Computed values

formula & space group & functional & result \\
\hline
hexagonal TaMnGe (tantalum manganese germanide) & P$\bar{6}$2m & DFT-r2SCAN & density ρ 11.40 g/cm³; ΔE vs. competing phases -33 meV atom⁻¹; cohesive energy per atom 5.33 eV atom⁻¹; density of states at the Fermi level 0.40 per eV per atom \\
monoclinic AlTaO$_{4}$ (aluminum tantalum oxide) & C2/m & DD-RSH-CAM with spin-orbit coupling & calculated minimum direct energy gap less the fundamental gap with the dielectric-dependent range-separated hybrid DD-RSH-CAM 0.34 eV \\
rhombohedral Mg$_{8}$Sc$_{15}$InO$_{32}$ (magnesium scandium indium oxide) & R$\bar{3}$m & PBE0 & magnetic moment 0.00 Bohr magnetons per atom \\
hexagonal Ni$_{7}$B$_{3}$ (nickel boride) & P6$_{3}$mc & r2SCAN, for its lowest face & specific surface energy 2.38 J/m^2; WF 5.09 eV \\
monoclinic Sr$_{16}$Ni$_{15}$FeO$_{48}$ (strontium nickel iron oxide) & Cm & r2SCAN+U & incompressibility 95 GPa \\
Gd4SiI5 & C2/m & DFT-r2SCAN & formation energy per atom -1.37 eV atom⁻¹ \\
tetragonal Ca$_{4}$As$_{2}$Se & I$\bar{4}$2d & DFT-HSE06 & calculated direct gap E$_{g}$^dir 2.38 eV; calculated band gap including spin-orbit coupling 2.29 eV; density ρ 3.62 g/cm³; ΔE vs. competing phases -3 meV atom⁻¹ \\
YAgSe2 & P212121 & DFT-HSE06 & calculated direct gap E$_{g}$^dir 1.99 eV \\